Crystal & Space group & System & Method & Result & experiment \\
\hline
orthorhombic MgSiN2 & Pna21 & - & DFT-LDA & mean electron effective mass 0.38 m_e & - \\
Cd4PbSrO6 & Cmmm, orthorhombic & cell parameters taken from SrPbMn4O6 & DFT (PBE) & calculated band gap 0.00 eV & - \\
GaInTe2 & R3m, rhombohedral & - & DFT-LDA & formation energy -0.28 eV/atom & - \\
SnGe & Pmma & +2.25% shear strain between [100] and [010] & GFN1-xTB (tight binding) & energy relative to the unstrained cell 0.878 meV/atom; shear stress 0.427 GPa & - \\
TaLiO3 & Pnma, orthorhombic & - & HSE06@PBE & calculated band gap 4.49 eV & TaLiO3 (R3c): band gap 4.6 eV \\
MnS & R-3m, rhombohedral & - & WC & largest spin moment on one atom 4.061 μB & MnS (α, Fm-3m): ordered moment 5 μB (for Mn, low temperature, neutron diffraction) \\
Ta3S2 & Aem2, orthorhombic & - & DFT (PBE) & formation energy -0.77 eV/atom & - \\
Zr2AgCu3 & P3m1 & - & SevenNet-0 (machine-learned potential) & elastic constant C11 97.75 GPa; elastic constant C12 108.9 GPa; elastic constant C13 89.53 GPa; elastic constant C33 193.2 GPa; elastic constant C44 32.21 GPa & - \\